r2SCAN gives the Ru-doped Σ19 (116)[11̄0] symmetric tilt grain boundary of bcc Mo (substituting for Mo, 1.63 solute atoms per nm²) a nearest-neighbor Ru-Mo distance (shortest) of 2.52 Å, a Bader-analysis charge state of the ruthenium solute (negative = electrons gained) of -1.04 e and an expansion normal to the boundary relative to the clean boundary of -0.06 Å.